{"formula": "α-cristobalite SiO2(101) with 4.9 NH2 per nm²", "case": "etch step (*O)3SiF + HF(g) → (*O)2SiF2 + *OH (HF breaking the Si-O back bond), 1.63 nm² cell", "xc": "HSE06-D3(BJ)//r2SCAN+rVV10 with a CCSD(T) cluster correction", "remark": "not checked against measurements; the surface is metastable, as it has a lower form", "initial-state adsorption energy Ead (negative for binding) [eV]": -0.62, "reaction energy ΔEr (product relative to isolated reactants) [eV]": 0.22}